- RbAlAsH (space group P3m1): HSE06 calculated smallest direct gap 2.857 eV
- NaLiCdO2 (space group C2/m), under biaxial strain of +2.25% in the (001) plane, other dimensions fixed: HSEsol calculated smallest direct gap 2.373 eV, energy relative to the unstrained cell 7.054 meV/atom, mean in-plane stress, positive in tension 3.784 GPa
- MgAs2 (space group I4122), +1.8% shear strain between [110] and [001]: HSE06 calculated smallest direct gap 1.505 eV
- IBr (space group P21/c), in the unit cell of ICl: DD-PBE0 calculated smallest direct gap 1.983 eV
- CsHO (space group Cmc21), +1.5% biaxial strain in the (001) plane: HSE06 calculated smallest direct gap 5.192 eV, energy relative to the unstrained cell 0.390 meV/atom, mean in-plane stress, positive in tension 0.256 GPa
- Mg2CdHg2Te5 (space group R3m): HSE06 calculated smallest direct gap 0.901 eV
- Rb2HgGeSe4 (space group I-42m), under biaxial strain of -1% in the (100) plane: PBEsol calculated smallest direct gap 1.636 eV
- Zn3CdO2S2 (space group C2), under biaxial strain of +3% in the (001) plane: evGW@r2SCAN calculated smallest direct gap 2.428 eV